Simulation summary

r²SCAN run on BaCaLa2Pt [No. 123] finished: density of states at the Fermi energy = 0.93 per eV per atom